DFT-LDA gives Mg2YN (R-3m) an electronic DOS in a window of about ±0.2 eV centered on the Fermi energy of 0.545 states/eV per atom and a mean magnitude of the group velocity on the Fermi surface of 2.823 10⁵ m/s.
DFT (PBEsol) gives Ba2TiTaO6 (P4/mmm) (on the lattice of Ba2ZrTaO6) an electronic DOS in a window of about ±0.2 eV centered on the Fermi energy of 0.257 states/eV per atom.